Computed values

- surface reaction Ta(CH3)3Cl2* → Ta(CH2)(CH3)2Cl2* + H* over Si-terminated TaSi2(10-12) with a preadsorbed H density of 13.8 per nm², 1.53 nm² surface supercell: r²SCAN+rVV10//rev-vdW-DF2 (remark: the same calculation in rev-vdW-DF2 missed its lab check on clean surfaces' barriers; the surface itself rearranges) barrier height from the adsorbed reactant to the transition state 1.89 eV, TS energy vs. gas-phase reactant 1.27 eV